LAK on r2SCAN geometries run on amorphous InGaZnO4 (cooled at 270 K/ps), O atom (bonded to 1 In, 1 Ga and 2 Zn; 3.48 Å from the defect) at interstitial H (charge +1; as a hydroxyl; nearest metals Ga at 2.5 Å, In at 2.7 Å, Zn at 3.0 Å, In at 3.2 Å and Ga at 3.6 Å) (remark: such values missed their lab check; a learned potential made the glass; the sign means little, as η is near 1) finished: quadrupole coupling C_Q of ¹⁷O = -3.19 MHz
HSE06 on r2SCAN geometries run on amorphous In-Ga-Zn oxide (In:Ga:Zn = 1:1:2), O atom (bonded to 1 In, 1 Ga and 2 Zn at 1.88 to 2.33 Å), defect-free, quenched sample 4 (remark: such values missed their lab check; a learned potential made the glass) finished: quadrupole coupling C_Q of ¹⁷O = -3.10 MHz